First-principles data

Compound  Symmetry  Case  Theory  Net magnetic moment [μB per atom]
Co2Pt2Ni3  #12  (100) surface plane, thickness t = 4.0 Å  PBEsol  1.03